formula & case & functional & remark & O 1s BE shift vs. mean O BE of the defect-free film [eV] \\
\hline
low-density non-crystalline InGaZnO4 (mass density 5.53 g/cm³) & O atom (neighbours Ga at 1.94 Å (which has 3 O), Ga at 1.94 Å (4 O), Zn at 2.17 Å (4 O), In at 2.27 Å (4 O); 2.7 Å from the defect) at an O vacancy holding one H (charge +1; as H on metal; the missing O was bonded to 1 In and 2 Ga; nearest metals Ga at 1.8 Å, Ga at 1.8 Å, In at 2.2 Å, Zn at 3.4 Å and In at 3.4 Å) & HSE06 ΔSCF on r²SCAN geometries & not checked against measurements; a learned potential made the glass; without the cell's charged background, about 0.2 eV higher per unit of positive charge & 1.46 \\